Task: estimate the PET-OMAD-S (machine-learned potential) result for Ti₂SnCaO₆ (space group Amm2, orthorhombic).
Answer: shear modulus (Hill average) 50.65 GPa, Young's modulus (Hill average) 128.5 GPa, Poisson's ratio (Hill average) 0.268, longitudinal speed of sound in a polycrystal 5.864 km/s, transverse speed of sound in a polycrystal 3.300 km/s and elastic Debye temperature 470.8 K

Q: What does MACE-MPA-0 (machine-learned potential) give for HgAgAsO₄ (space group I-4, tetragonal)?
A: The shear modulus (Hill average) is 8.35 GPa, the Young's modulus (Hill average) is 23.00 GPa, the elastic constant C11 is 46.81 GPa, the elastic constant C12 is 35.56 GPa, the elastic constant C13 is 21.24 GPa and the elastic constant C33 is 39.40 GPa.

Q: What does MACE-MPA-0 (machine-learned potential) give for BNbO₄ (space group F-43m, cubic)?
A: The shear modulus (Hill average) is 29.98 GPa, the Young's modulus (Hill average) is 83.13 GPa, the elastic constant C11 is 145.1 GPa, the elastic constant C12 is 110.5 GPa, the elastic constant C44 is 43.35 GPa and the Poisson's ratio (Hill average) is 0.387.

Task: estimate the PET-OMat-S (machine-learned potential) result for ordered CuBTe₁.₅S₀.₅ (space group C2, monoclinic).
Answer: shear modulus (Hill average) 43.31 GPa, Young's modulus (Hill average) 109.3 GPa, Poisson's ratio (Hill average) 0.262, longitudinal speed of sound in a polycrystal 4.760 km/s, transverse speed of sound in a polycrystal 2.704 km/s and elastic Debye temperature 331.1 K

Q: What does PET-MAD-S 1.6 (machine-learned potential) give for Ga₂Ti₄CN (space group P-3m1, trigonal)?
A: The shear modulus (Hill average) is 110.9 GPa, the Young's modulus (Hill average) is 261.7 GPa, the elastic constant C11 is 269.5 GPa, the elastic constant C12 is 59.12 GPa, the elastic constant C13 is 72.62 GPa and the elastic constant C33 is 278.8 GPa.

Q: What does PET-OMat-S (machine-learned potential) give for ordered NbAs₀.₄P₀.₆ (space group P-6m2, hexagonal)?
A: The shear modulus (Hill average) is 108.0 GPa, the Young's modulus (Hill average) is 268.7 GPa, the elastic constant C11 is 250.7 GPa, the elastic constant C12 is 111.0 GPa, the elastic constant C13 is 123.2 GPa and the elastic constant C33 is 391.6 GPa.

Task: estimate the PET-OMAD-S (machine-learned potential) result for Cu₄Y₄O₄SSe₃ (space group P4mm, tetragonal).
Answer: shear modulus (Hill average) 40.54 GPa, Young's modulus (Hill average) 105.4 GPa, elastic constant C11 170.2 GPa, elastic constant C12 69.34 GPa, elastic constant C13 58.77 GPa and elastic constant C33 104.8 GPa

Q: What does DFT-r2SCAN give for RhCo (space group Amm2, orthorhombic) (remark: doubtful)?
A: The shear modulus (Hill average) is 85.21 GPa, the Young's modulus (Hill average) is 227.7 GPa, the Poisson's ratio (Hill average) is 0.336, the longitudinal speed of sound in a polycrystal is 5.687 km/s, the transverse speed of sound in a polycrystal is 2.825 km/s and the elastic Debye temperature is 405.8 K.